Simulation summary

## the reaction WCl6(g) + 3/2 N2H4(g) → W(s) + 3/2 N2(g) + 6 HCl(g)
rev-vdW-DF2 results
remark: this method missed its lab check, putting depositions too far uphill
reaction energy (electronic): 0.96 eV
Gibbs free energy change at 200 °C for gaseous reactants and products each at 1 bar: -3.12 eV
Gibbs free energy change at 300 °C for gaseous reactants and products each at 1 bar: -3.82 eV
Gibbs free energy change at 400 °C for gaseous reactants and products each at 1 bar: -4.52 eV